DFT results

| Crystal | Space group | Method | Result |
|---|---|---|---|
| monoclinic MnTl₂SiS₄ | C2/c, no. 15 | r2SCAN+rVV10 | splitting between the top valence band and the next same-spin band 0.02 eV |
| KAgYCl5 | C2/c | r2SCAN+rVV10 | m_h* (∥ b) 5.3 m_e; hole effective mass at 11° from the a axis 6.6 m_e; hole effective mass at 11 degrees from the direction perpendicular to the ab plane 8.2 m_e |
| trigonal BiCd₂KCsSb | P3m1, no. 156 | r2SCAN+rVV10 | Cd 4d contribution to N(E_F) in states per eV per Cd atom 0.001; Bi 6s contribution to N(E_F) in states per eV per Bi atom 0.00; Bi 6p contribution to N(E_F) in states per eV per Bi atom 0.056; Sb 5s contribution to N(E_F) in states per eV per Sb atom 0.00; Sb 5p contribution to N(E_F) in states per eV per Sb atom 0.003 |
| Ba6AgAu2P | R3 | DFT (r2SCAN) | Ba 5p PDOS per atom integrated over occupied states 6.0; mean energy of the filled barium 5p states measured from the Fermi level -14.40 eV; Ag 4d PDOS per atom integrated over occupied states 9.9; mean energy of the filled silver 4d states measured from the Fermi level -4.96 eV; Au 5d PDOS per atom integrated over occupied states 9.9; mean energy of the filled gold 5d states measured from the Fermi level -4.73 eV |
| tetragonal Ir₃RhSc₄ | I4/mmm, no. 139 | DFT (r2SCAN) | formation energy per atom -1.11 eV/atom |
| hexagonal Ni₄SrBaGe₂ | P-6m2, no. 187 | DFT (r2SCAN) | bulk modulus K 78 GPa |
| tetragonal AlZnAgCu | P4mm, no. 99 | DFT (r2SCAN) | principal EFG component V_zz at the Cu site 1.02 ×10²¹ V/m²; quadrupole asymmetry parameter for copper 0.00; magnitude of C_Q(Cu) 5.42 MHz; highest pure quadrupole resonance frequency of copper 2.71 MHz; principal EFG component V_zz at the Ag site 1.36 ×10²¹ V/m²; quadrupole asymmetry parameter for silver 0.00 |
| Rb2K2OI2 | I4/mmm | r2SCAN+rVV10 | conduction-band density-of-states effective mass 0.35 m_e; effective conduction band density of states (300 K) 5.3e+18 cm⁻³; E_CB2 − E_CB1 0.79 eV; m_h* 2.2 m_e; m_dh* 6.7 m_e; N_V (300 K) 4.3e+20 cm⁻³ |
| monoclinic Ni₆Fe₃Cr | P2₁/m, no. 11 | DFT (r2SCAN) | net magnetization 1.59 T; spin polarization ratio at the Fermi level -13 % |
| monoclinic Na₂N₈H₂₇P₃ | P2₁/m, no. 11 | r2SCAN+rVV10 shifted to the HSE06 gap | optical absorption edge at 1 μm⁻¹ (direct transitions only) 3.42 eV; computed absorption onset relative to the band gap 0.06 eV; optical absorption edge at 10 μm⁻¹ (direct transitions only) 3.74 eV; direct absorption coefficient at 589 nm 0.00 per μm; ideal solar cell efficiency η (thickness L = 0.5 μm, direct absorption) 1.6 % |
| orthorhombic PtTi | Cmcm, no. 63 | DFT (r2SCAN) | imaginary part of the interband dielectric function at 3 eV 17; imaginary part of the interband dielectric function at 5 eV 13 |
| V8W3Al | R3m | DFT (r2SCAN) | imaginary part of the interband dielectric function at 3 eV 23; imaginary part of the interband dielectric function at 5 eV 16 |